First-principles data

1. monoclinic Ga2O3, As substitutional on Ga, q = +2 defects on Ga(oct) sites at 1E20/cm³, excl. free-carrier scattering: r²SCAN + T-matrix and Boltzmann transport (remark: this method missed its lab check on dopants that give free carriers; the defect's scattering is probably a little low; the longest shear waves are probably too slow) mean phonon-defect scattering rate (1 THz) 0.12 ns⁻¹
2. a-InGaZnO4 (6.9 OH/nm²), surface Ga atom (bonded to 4 O; 2.5 Å below the surface's top heavy atom; one of 2 alike): PBEsol ΔSCF on r²SCAN+rVV10 geometries (remark: its lab check passed, but had no case like this; one small patch, and a learned potential made the glass; the surface is metastable, as it has a lower form) core-level Ga 2p3/2 binding-energy shift (relative to the substrate's own line) 0.52 eV
3. reaction 1/2 [CoCl2]2(g) + 3 SiH4(g) → CoSi2(s) + SiCl2(g) + 6 H2(g): rev-vdW-DF2 (remark: this method missed its lab check, putting depositions too far uphill) electronic reaction energy -2.71 eV, reaction free energy with each gas at 1 bar (200 °C) -4.59 eV, reaction free energy with each gas at 1 bar (300 °C) -4.93 eV, reaction free energy with each gas at 1 bar (400 °C) -5.29 eV
4. gas-phase reaction Ir(acnac)3 → Ir(acnac)2 + acnac, acnac: 4-methylamino-3-penten-2-onato: a collision-limit estimate on r²SCAN-D4//PBE0-D3(BJ) (remark: not checked against measurements) log10 of an upper bound on the high-pressure rate constant in s⁻¹ (200 °C) -11.5, log10 of an upper bound on the high-pressure rate constant in s⁻¹ (300 °C) -5.7, log10 of an upper bound on the high-pressure rate constant in s⁻¹ (400 °C) -1.6
5. one Al atom on free-standing monolayer 1H-MoS2 with one S vacancy in the top face, under 4% biaxial tensile strain: rev-vdW-DF2 on r²SCAN+rVV10 geometries (remark: not checked against measurements) barrier to pass through the sheet from where it lands (from above) 2.68 eV, barrier to pass through the sheet from where it lands (from below) 1.89 eV
6. [ZrCl(OH)3(H2O)2](aq) + H⁺(aq) + Cl⁻(aq) = [ZrCl2(OH)2(H2O)2](aq) + H2O: ωB97M-V/C-PCM//B3LYP-D4 with no outer waters and a literature proton hydration energy (remark: not checked against measurements, and ωB97M-V/SMD's mean absolute error on binding constants is 8.1 log units) log10 of the equilibrium constant at 25 °C 2.6
7. bare α-Al2O3(0001), Si atom (in C4H12NSi; bonded to 2 C and N, and to O of the surface) of the adsorbed product of the step SiMe2(NMe2)2 → SiMe2(NMe2)* + NMe2*, coverage 0.73 per nm²: HSE06 ΔSCF on r²SCAN+rVV10 geometries (remark: not checked against measurements; the product may have lower forms) core-level Si 2p3/2 binding-energy shift (relative to Si bonded to 2 N and 2 C in gaseous SiMe2(NMe2)2) 0.71 eV
8. N on O's site in amorphous In-Ga oxide (In:Ga = 1:1), at an O site originally bonded to Ga at 1.84 Å, Ga at 1.84 Å, In at 2.18 Å: DFT-r2SCAN (remark: a learned potential made the glass; not checked against measurements, and a related check on crystals missed; the RPA puts such levels lower in energy; one site in one model; includes a lasting rearrangement of the glass) transition level below conduction band (+1/-1) 0.24 eV
9. amorphous In-Zn oxide (In:Zn = 1:3): DD-PBE0 (remark: a learned potential made the glass; larger cells give narrower gaps) calculated gap with tail states 2.76 eV
10. isolated Se atom on unsupported monolayer WS2 (1H phase) with one upper-surface S vacancy: HSE06-D3(BJ) on r²SCAN+rVV10 geometries (remark: r2SCAN+rVV10 missed the one such barrier measured; bonds of the sheet break open; the guest pulls one of the sheet's atoms from its place; the atom probably desorbs more easily than it passes; partly strain, at r2SCAN+rVV10's lattice constant) barrier to pass through the sheet from where it lands (from above) 8.65 eV, barrier to pass through the sheet from where it lands (from below) 4.34 eV
11. +2 charge state of the peroxide created when holes self-trap in amorphous In2O3, avg. of sites at the VB top, E_F at the CB bottom, vs. perfect film: DFT-HSE06 (remark: a learned potential made the glass; not checked against measurements, and a related check on crystals missed) formation energy (charge +2) 2.05 eV
12. gas-phase dissociative electron attachment e⁻ + Nb(NtBu)Cl → NbCl + NtBu⁻: PBE0-D3(BJ)//ωB97X-D3(BJ) (remark: not checked against measurements) thermochemical threshold energy at 0 K 5.07 eV